HISS run on Al on Ga's site with added H near the interface of amorphous SiO2 on β-Ga2O3(-201), 2.5 Å into the β-Ga2O3 from interface 1 (remark: one site in one model; a metastable level in HSE06; its depth differs with its charge; the same calculation in HSE06 missed its lab check) finished: (+2/+1) defect level above E_V of β-Ga₂O₃ = 0.88 eV